DFT results

* alpha-SnO (P4/nmm), -1.5% biaxial strain in the (001) plane: rSCAN electronic density of states near the Fermi level (within about 0.2 eV) 0.043 states/eV per atom
* ZnCr4SiC2 (P-6m2): r²SCAN electronic density of states near the Fermi level (within about 0.2 eV) 0.587 states/eV per atom
* TaVSe5 (I4mm): TPSS electronic density of states near the Fermi level (within about 0.2 eV) 0.514 states/eV per atom, degree of spin polarisation around EF 46.21 %, maximum local spin moment 1.054 μ_B
* AlGa2NAs2 (P3m1): PBE electronic density of states near the Fermi level (within about 0.2 eV) 0.104 states/eV per atom